Task: estimate the GGA-PBEsol result for tetragonal Al3N2As [I-4m2, tetragonal].
Answer: D(E) averaged from about 0.2 eV below to about 0.2 eV above EF 0.107 states/eV per atom